Computed values

Q: What does r2SCAN + SOC give for n-type carriers in Cu$_{2}$CdSiTe$_{2}$Se$_{2}$ (space group Fmm2) (remark: The undoped crystal's own electrons and holes change the coefficient by 10 μV/K or more up to 10¹⁹ per cm³ at 900 K, and the second set's often at heavier doping and lower temperature too. Those values hang on the gap, and on giving electrons and holes the same relaxation time. r2SCAN usually makes a gap too narrow. HSE06 gives these bands a gap of 1.08 eV)?
A: The thermoelectric power at 600 K and a carrier density of 1e+18 cm⁻³ is -411 μV/K, the thermoelectric power at 600 K and a carrier density of 1e+19 cm⁻³ is -233 μV/K and the thermoelectric power at 600 K and a carrier density of 1e+20 cm⁻³ is -93 μV/K.